First-principles data

With r²SCAN+D3(BJ), we obtain for P incorporated on the S sublattice (site 1 of 2) in ordered InSe₀.₅S₀.₅ [R3m, #160] (1 in 8) an a-axis length of 3.978 Å, a cell parameter along the c axis of 48.70 Å, a mean distance between the dopant and its 3 nearest neighbours of 2.505 Å and a ΔV/V (per-atom volumes) of -0.449 %. With PBE+D3(BJ), we obtain for CuSnO2 [P4mm] an a-axis length of 3.847 Å, a cell parameter along the c axis of 4.132 Å, a density of 5.817 g/cm^3, an average nearest-neighbor distance of 2.032 Å and a mean layer spacing of 4.132 Å. Calculations on ordered CuS₀.₅Se₀.₅ [P3m1, #156] with DFT-PBE yield an a-axis length of 3.888 Å and a cell parameter along the c axis of 17.12 Å. With DFT-PBEsol, we obtain for Al₂B₃N₅ [C2, #5] an a-axis length of 8.589 Å, a cell length b of 3.963 Å and a cell parameter along the c axis of 6.076 Å. With DFT-PBEsol, we obtain for In substituting for Ni in Sr2NiMoO6 [I4/m] (1 in 4) an a-axis length of 5.543 Å, a cell parameter along the c axis of 7.950 Å, a mean distance between the dopant and its 6 nearest neighbours of 2.097 Å and a ΔV/V (per-atom volumes) of 2.976 %. With DFT-PBEsol, we obtain for TiGeSi [Fdd2, #43] an a-axis length of 4.881 Å, a cell length b of 8.626 Å, a cell parameter along the c axis of 8.362 Å, a density of 5.606 g/cm^3, an average nearest-neighbor distance of 2.571 Å and a minimum distance between any two atoms of 2.571 Å. With DFT-PBE, we obtain for Al incorporated on the B sublattice (site 4 of 6) in B₃N₂P [Cm, #8] (1 in 18) an a-axis length of 10.68 Å, a cell length b of 2.784 Å, a cell parameter along the c axis of 6.810 Å, a mean separation between the doped site and its nearest neighbour (NN) of 1.766 Å and a ΔV/V (per-atom volumes) of 4.100 %. With PBE+D3(BJ), we obtain for Fe incorporated on the Mo sublattice in ordered W₀.₅Mo₀.₅SSe [P3m1, #156] (1 in 4) an a-axis length of 3.213 Å, a cell parameter along the c axis of 12.39 Å, a mean distance between the dopant and its 6 nearest neighbours of 2.388 Å and a ΔV/V (per-atom volumes) of -0.469 %. With DFT-PBEsol, we obtain for Mn incorporated on the Hf sublattice in HfNb₂ [P3̄m1, #164] (16.7% Mn) an a-axis length of 4.652 Å, a cell parameter along the c axis of 5.800 Å, a mean distance between the dopant and its 14 nearest neighbours of 2.981 Å and a ΔV/V (per-atom volumes) of -2.861 %. With DFT-PBEsol, we obtain for InGaAl2O6 [P-3m1] an a-axis length of 3.162 Å, a cell parameter along the c axis of 11.82 Å, a density of 5.425 g/cm^3, an average nearest-neighbor distance of 1.915 Å and a minimum distance between any two atoms of 1.826 Å. Calculations on Pb₂CGe [R3m, #160] with DFT-PBE yield an a-axis length of 4.122 Å, a cell parameter along the c axis of 21.27 Å, a density of 7.942 g/cm^3, an average nearest-neighbor distance of 2.448 Å and a minimum distance between any two atoms of 2.307 Å. Calculations on Pb incorporated on the Sb sublattice in Cu₂BiSbS₄ [Pmn2₁, #31] (1 in 4) with DFT-PBEsol yield an a-axis length of 3.850 Å, a cell length b of 6.112 Å, a cell parameter along the c axis of 14.15 Å, a mean distance between the dopant and its 3 nearest neighbours of 2.748 Å and a ΔV/V (per-atom volumes) of 1.187 %. Calculations on SiO2 [P1] with DFT-PBEsol yield an a-axis length of 4.938 Å, a cell length b of 7.110 Å and a cell parameter along the c axis of 7.119 Å. In experiments on BaO2 (I4/mmm), a = 3.807, c = 6.83 Å. Calculations on tetragonal barium peroxide with DFT-PBE yield an a-axis length of 3.835 Å and a cell parameter along the c axis of 6.918 Å. Calculations on Th₃In₅ [Cmcm, #63] with DFT (r2SCAN) yield an a-axis length of 10.31 Å, a cell length b of 8.281 Å and a cell parameter along the c axis of 10.41 Å. Calculations on Al3PAs2 [P3m1] with DFT-PBE yield an a-axis length of 3.999 Å and a cell parameter along the c axis of 19.59 Å. With DFT-PBEsol, we obtain for Ga5P4As [Cm] an a-axis length of 12.85 Å, a cell length b of 3.876 Å and a cell parameter along the c axis of 9.493 Å. With r²SCAN+rVV10, we obtain for In incorporated on the Ge sublattice (site 3 of 4) in ordered GeS₀.₂₅Se₀.₇₅ [Pm, #6] (1 in 16) an a-axis length of 4.521 Å, a cell length b of 3.749 Å, a cell parameter along the c axis of 10.82 Å, a mean distance between the dopant and its 3 nearest neighbours of 2.785 Å and a ΔV/V (per-atom volumes) of -0.256 %. With rev-vdW-DF2, we obtain for Tl substituting for Ge (site 1 of 2) in ScGe2SbTe5 [P3m1] (12.5% Tl) an a-axis length of 4.225 Å, a cell parameter along the c axis of 17.19 Å, a mean distance between the dopant and its 6 nearest neighbours of 3.155 Å and a ΔV/V (per-atom volumes) of 1.262 %. Calculations on C incorporated on the N sublattice (next to 2 Ta and 4 W) in TaWN₂ [Pmm2, #25] (16.7% C) with DFT (r2SCAN) yield an a-axis length of 2.864 Å, a cell length b of 8.736 Å, a cell parameter along the c axis of 5.039 Å, a mean distance between the dopant and its 6 nearest neighbours of 2.199 Å and a ΔV/V (per-atom volumes) of 0.399 %. Calculations on HgZn₅Se₆ [Pm, #6] with DFT (r2SCAN) yield an a-axis length of 7.047 Å, a cell length b of 4.058 Å, a cell parameter along the c axis of 9.975 Å and a conventional unit-cell parameter β of 90.12 degrees. Calculations on Sb incorporated on the Bi sublattice (next to 6 Se) in laitakarite (Bi₄Se₃) (1 in 16) with PBE+D3(BJ) yield an a-axis length of 4.270 Å, a cell parameter along the c axis of 39.33 Å, a mean distance between the dopant and its 6 nearest neighbours of 2.933 Å and a ΔV/V (per-atom volumes) of -0.582 %. With DFT-PBEsol, we obtain for P incorporated on the N sublattice in Ti₂NbCN₂ [Immm, #71] (10% P) an a-axis length of 3.067 Å, a cell length b of 4.341 Å, a cell parameter along the c axis of 9.258 Å, a mean distance between the dopant and its 6 nearest neighbours of 2.333 Å and a ΔV/V (per-atom volumes) of 3.685 %. With DFT-PBEsol, we obtain for ordered Sr₀.₅Ca₀.₅Au₂O₄ [I4̄, #82] an a-axis length of 6.079 Å and a cell parameter along the c axis of 10.10 Å. Calculations on a slab model of the (100) surface of ordered W₀.₅Mo₀.₅Si₂ (about 8 Å thick ({001} on the underlying tetragonal axes)) with DFT-PBE yield an a-axis length of 3.222 Å, a cell length b of 6.443 Å, an average nearest-neighbor distance of 2.549 Å and a geometric thickness (center to center of the outermost atoms) of 6.350 Å. Calculations on ordered W₀.₅Mo₀.₅Se₀.₅Te₁.₅ [P2₁/m, #11] with r²SCAN+rVV10 yield an a-axis length of 6.031 Å, a cell length b of 3.487 Å, a cell parameter along the c axis of 14.07 Å, a density of 8.322 g/cm^3, an average nearest-neighbor distance of 2.630 Å and a conventional unit-cell parameter β of 90.78 degrees. With r²SCAN+D3(BJ), we obtain for As substituting for S (site 5 of 6) in NbSnS3Se [Cm] (1 in 18) an a-axis length of 13.51 Å, a cell length b of 3.588 Å, a cell parameter along the c axis of 13.08 Å, a mean separation between the doped site and its nearest neighbour (NN) of 2.475 Å and a ΔV/V (per-atom volumes) of -0.504 %. Calculations on ordered Sb₂S₁.₅Se₁.₅ [P2₁/m, #11] with r²SCAN+D3(BJ) yield an a-axis length of 11.35 Å, a cell length b of 3.910 Å, a cell parameter along the c axis of 11.75 Å, a density of 5.223 g/cm^3, an average nearest-neighbor distance of 2.564 Å and a conventional unit-cell parameter β of 90.77 degrees. Calculations on a sheet of TiSn2S6 with DFT-PBE yield an a-axis length of 3.605 Å, a cell length b of 18.99 Å and a geometric thickness (center to center of the outermost atoms) of 2.967 Å. With DFT-PBEsol, we obtain for Cd5S2SeTe2 [Cm] an a-axis length of 7.524 Å, a cell length b of 4.344 Å and a cell parameter along the c axis of 17.96 Å. Calculations on As incorporated on the Se sublattice in 1T-titanium diselenide (12.5% As) with r²SCAN+D3(BJ) yield an a-axis length of 3.530 Å, a cell parameter along the c axis of 5.913 Å, a mean distance between the dopant and its 3 nearest neighbours of 2.542 Å and a ΔV/V (per-atom volumes) of -2.259 %. With DFT-PBEsol, we obtain for Au incorporated on the Ni sublattice in CoNi₃Si₈ [Pm3̄m, #221] (1 in 6) an a-axis length of 5.435 Å, a mean distance between the dopant and its 8 nearest neighbours of 2.492 Å and a ΔV/V (per-atom volumes) of 4.614 %.